formula	symmetry	system	functional	remark	result	experimental value
AlB2-type MgB2	P6/mmm	Zn substituting for Mg, 1 in 24	DFT-HSE06	doubtful: it includes the strain energy of another functional's geometry	substitution energy 1.18 eV	-
InGa2AsSb2	Pm, No. 6	neutral Ga monovacancy (V_Ga) (site 1 of 4), pure-element reservoirs, 24-atom supercell	BEEF-vdW	doubtful: it includes the strain energy of another functional's geometry	formation energy 1.22 eV	-
Sc2Fe3Al	P63/mmc, No. 194	-	PET-OMat-S (machine-learned potential)	-	elastic constant C44 44.53 GPa; Poisson's ratio (Hill average) 0.246; longitudinal speed of sound in a polycrystal 5.612 km/s; transverse speed of sound in a polycrystal 3.258 km/s; elastic Debye temperature 438.2 K	-
LaCoGe2(001) surface	Cmcm, No. 63	12.6 Å thin film	DFT-HSE06	-	work function 3.82 eV	-
HPbOI	Pnma	Sb substituting for Pb, 25% Sb	DFT-HSE06	-	lattice constant a 7.925 Å; lattice constant b 4.282 Å; lattice constant c 10.63 Å; mean distance from the doped site to its 3 nearest neighbours 2.219 Å; change in volume per atom 0.505 %	-
SnSi10C	Pm, No. 6	neutral C monovacancy (V_C), 48 atoms per supercell	SOGGA11-X	-	largest spin moment on one atom 0.008 μB	-
Heusler TaCo2Al	-	Pd substitutional on Al (Pd_Al), 1/8 substitution	DFT-r2SCAN	-	substitution energy 2.04 eV	-
LuScZrO5	Cmc21, No. 36	neutral Sc monovacancy (V_Sc), 32 atoms per supercell	r2SCAN+D3(BJ)	-	calculated widest gap near the Fermi level 3.612 eV; calculated gap between filled and empty levels 0.252 eV	-
Na2BaSiSe4	I-42m, No. 121	-	DFT-HSE06	-	formation energy -1.32 eV/atom	-
Ag2HgGeS3Te	Cm	(010) surface, 12.0 Å film	r2SCAN+D3(BJ)	-	ionization potential 5.88 eV	-
IrCo2NiGa4(11-20) surface	R-3m, No. 166	10.3 Å thin film	HISS	doubtful	work function 4.74 eV	-
Al4Ti2C5	R-3m, No. 166	neutral C monovacancy (V_C) (next to 3 Al and 3 Ti), 33 atoms per supercell	DFT-r2SCAN	-	density of states within about 0.4 eV of the Fermi level 0.190 states/eV per atom	-
LiBa3Ru2O9	P-3m1, No. 164	neutral Ba monovacancy (V_Ba) (site 1 of 2), 30 atoms per supercell	PBEsol+DMFT	-	largest lasting moment of a d shell in the paramagnet 1.217 μB; largest instantaneous moment of a d shell 2.005 μB	-
BaMg2S3	Immm	(010) surface, 10.3 Å film	GAM	-	electron affinity 2.55 eV	-
ZrPtSi2	Cmcm, No. 63	Ga substitutional on Si (Ga_Si) (3-fold site), 1/36 substitution	DFT-PBEsol	-	density of states within about 0.4 eV of the Fermi level 0.259 states/eV per atom	-
4H-Ge	-	-	DFT-HSE06	-	calculated widest gap near the Fermi level 0.618 eV; calculated gap between filled and empty levels 0.618 eV	-
ZnSiO3	Ibam, No. 72	Ga substitutional on Si (Ga_Si), 1/8 substitution	r2SCANh	-	calculated widest gap near the Fermi level 3.473 eV; calculated gap between filled and empty levels 1.338 eV; net spin moment of the cell 1 μB; largest spin moment on one atom 0.447 μB	-
Pd2Cu7(11-20) surface	P-31m, No. 162	9.0 Å thin film	DFT-PBEsol	-	density of states within about 0.2 eV of the Fermi level 0.368 states/eV per atom	-
K2SrCd2O4(010) surface	C2/m, No. 12	3.7 Å thin film	HISS	-	calculated band gap 3.18 eV	-
Zn2SiO4	I-42d	In substituting for Zn, 1 in 12	DFT-HSE06	-	calculated widest gap near the Fermi level 3.992 eV; calculated gap between filled and empty levels 0.000 eV	undoped Zn2SiO4 (willemite, R-3): band gap 5.4 eV
beta-Sr2GeN2(110) surface	-	9.7 Å thin film	N12-SX	-	ionization potential 2.75 eV	-
V3PtN	C2/m	(100) surface, 17.6 Å film	HSE03	doubtful: it includes the strain energy of another functional's geometry	surface energy 2.68 J/m2	-
CaY2Ru(110) surface	P4/mmm, No. 123	9.6 Å thin film	PET-MAD-S 1.6 (machine-learned potential)	-	surface energy 0.88 J/m2	-
Mg4Zn3NiO8	P3m1, No. 156	-	rigid-ion Morse (force field)	-	bulk modulus 133 GPa	-
MgHf3N4	Pm-3m, No. 221	neutral N monovacancy (V_N) (next to 6 Hf), pure-element reservoirs, 32-atom supercell	MACE-MPA-0 (machine-learned potential)	-	formation energy 3.86 eV	-
HfTiV8Si6	C2	neutral Hf-on-V antisite, 32-atom cell, from the pure elements	DFT-HSE06	doubtful: it includes the strain energy of another functional's geometry	formation energy 0.21 eV	-
CoNi3Mn4	Im-3m, No. 229	-	AM05	-	density of states within about 0.4 eV of the Fermi level 0.672 states/eV per atom; spin polarisation near the Fermi level -5.36 %; largest spin moment on one atom 3.318 μB	-
HfZr2Ti2N5	Immm, No. 71	-	DFT-r2SCAN	-	density of states within about 0.2 eV of the Fermi level 0.403 states/eV per atom	-
Pt3In(100) surface	I4/mmm, No. 139	6.1 Å thin film	DFT-HSE06	doubtful: it includes the strain energy of another functional's geometry	surface energy 1.57 J/m2	-
GaAl7P7As	Cm, No. 8	Ge substitutional on Al (Ge_Al) (site 1 of 7), 1/14 substitution	rev-vdW-DF2	doubtful: the cell isn't fully relaxed	substitution energy 1.97 eV	-
AgZn2Ga(11-20) surface	R3m, No. 160	8.7 Å thin film	optB86b-vdW	doubtful	density of states within about 0.2 eV of the Fermi level 0.320 states/eV per atom	-
Sb2SeTe2	Pnma, No. 62	neutral Sb on the Se site (Sb_Se), pure-element reservoirs, 40-atom supercell	DFT (LDA)	doubtful: it includes the strain energy of another functional's geometry	formation energy 1.27 eV	-